Simulation summary

Task: estimate the r2SCAN result for Ta diffusion along the coincidence interface of Mo(001) with TiN(001) (surface cell ratio 8:9, misorientation 45°, ε1 = -0.7% and ε2 = -0.7% in TiN) (remark: this method missed its lab check; an idealized interface).
Answer: Ta–V pair migration energy along [010] (Mo sites) 1.95 eV and Ta–V pair migration energy along [-100] (Mo sites) 1.95 eV